Simulation summary

Task: estimate the PBE result for Te5Se (C2).
Answer: calculated band-gap energy 0.28 eV

Q: What does rev-vdW-DF2 give for a (100) film of InSb (about 12 Å thick, with N for the outermost Sb) (remark: doubtful)?
A: The N(E) within ~0.2 eV of E_F is 0.342 states/eV per atom.

Q: What does PBE give for the (11-20) surface of MgTiNi2Bi2 (R3m) (film thickness 4.3 Å)?
A: The E_vac − E_CBM is 3.59 eV.

Task: estimate the PBE result for the (0001) surface of Pt2Si3 (P63/mmc) (film thickness 6.1 Å).
Answer: surface energy γ 1.12 J/m2